Computed values

compound	system	method	remark	result
C54 TiSi2(001) / 4 atomic planes of hcp Ti(0001) / bcc Mo(110) junction	bottom to top, 7:19:21 surface-cell matching, strain up to 2.9%, close-packed rows rotated by 11° then 0° from one crystal to the next, a < b < c	PBEsol + Landauer transport	the same calculation in r2SCAN missed its lab check on sharp joins of pure metals; an idealized interface; its magnetic state is unsure; a lower structure may exist	RA product 3.99 fΩ m²; average reflected fraction of electrons incident from the lower TiSi₂ crystal 64.1 %; average electron reflection coefficient, incident from the top Mo 84.7 %; areal Landauer conductance 0.1866 ×10¹⁵ S/m²
33.3°[111] (-1 7 -6)/(-2 3 -1) ATGB in fcc Ir	-	LAK + Landauer transport	the same calculation in r2SCAN missed its lab check; may not be converged	RA product 0.764 fΩ m²; average probability that an electron coming from the (-1 7 -6) grain is reflected 60.0 %; average probability that an electron coming from the (-2 3 -1) grain is reflected 60.3 %; areal Landauer conductance 0.7873 ×10¹⁵ S/m²
CsCl-type RhAl(110) / 4 atomic planes of hcp Ru(0001) / CsCl-type RhAl(110) junction	stacking listed from the bottom, 5:10:5 coincidence supercell, up to 3.3% strain, close-packed rows aligned	PBEsol + Landauer transport	the same calculation in r2SCAN missed its lab check on sharp joins of pure metals; an idealized interface	RA product 3.82 fΩ m²; mean electron reflection probability 61.6 %; areal Landauer conductance 0.1612 ×10¹⁵ S/m²
C11b MoSi2(110) / C54 TiSi2(001) junction	listed from the bottom up, strained by up to 2.8%, close-packed rows parallel, with a the shortest axis and c the longest	PBEsol + Landauer transport	the same calculation in r2SCAN missed its lab check on sharp joins of pure metals; an idealized interface; sensitive to the cell, as the crystal has few channels	RA product 9.85 fΩ m²; average reflected fraction of electrons incident from the lower MoSi₂ crystal 45.0 %; mean reflection probability, electrons incident from upper TiSi₂ 87.8 %; areal Landauer conductance 0.06745 ×10¹⁵ S/m²